Calculated properties

orthorhombic cesium ruthenium iridium arsenide (CsRuIr$_{2}$As$_{3}$) [F222]
functional: r2SCAN meta-GGA
average volume per atom: 26.3 A^3/atom

rhombohedral SrGeF$_{6}$ [R$\bar{3}$]
functional: r2SCAN meta-GGA
volumetric mass density: 3.79 g/cc
energy above the convex hull of competing phases: 24 meV/atom

monoclinic K$_{2}$(SH)(SeH) [Pm]
functional: r²SCAN+rVV10
volumetric mass density: 2.23 g/cc
energy above the convex hull of competing phases: 3 meV/atom
energy of cohesion: 2.92 eV per atom

orthorhombic intermetallic BaPd$_{2}$Sn [Pnma]
functional: r2SCAN meta-GGA
volumetric mass density: 7.71 g/cc
energy above the convex hull of competing phases: 53 meV/atom
energy of cohesion: 4.08 eV per atom
density of states at the Fermi level: 0.42 per eV per atom